Computed values

When Mg5CdPb6O12 [I4mm, #107] is calculated with rVV10 (remark: doubtful: the cell and its end members may not have kept one structure), the mixing energy relative to CdPbO2 and MgPbO2 in the P4mm structure is 22.46 meV/atom.